Calculated properties

Compound  Space group  System  Method  Remark  Loss of lattice thermal conductivity (LTC) at 300 K [%]  Increase in inverse thermal conductivity at 300 K [m K/kW]
4H-silicon carbide  P6_3mc, #186  As(Si), 4H polytype, quasi-cubic (k) Si site, charge +1, no free-carrier scattering, 1e20 defects/cm³, averaged over directions  PBEsol (partly with r²SCAN force constants) + T-matrix and Boltzmann transport  the same calculation in r2SCAN missed its lab check on dopants that give free carriers; the defect's scattering is probably a little low  48  2.2